DFT results

- α-AlF3(01-12) at its fivefold site, ligand transfer F* + SiCl2(CH3)2 → Cl* + SiFCl(CH3)2, which hands Cl to a top Al atom (originally bonded to 5 F), 1.92 nm² cell: r²SCAN+rVV10 (remark: not checked against measurements) energy of the lowest-energy bound state located relative to the separated reactants -1.72 eV